First-principles data

We ran PBEsol on Ca2MgHf9N3 (calcium magnesium hafnium nitride) (P-3m1) and found that its formation enthalpy is -0.5 eV atom⁻¹. When Nb2Hf2CN3 (P2/m) is calculated with PET-OMat-S (machine-learned potential), the formation enthalpy is -1.2 eV atom⁻¹. When Mg4Au2Sn (R-3m) is calculated with r2SCAN+SOC, the formation enthalpy is -0.4 eV atom⁻¹. We ran r2SCAN on Ga4BP5 (R3m) and found that its formation enthalpy is -0.4 eV atom⁻¹.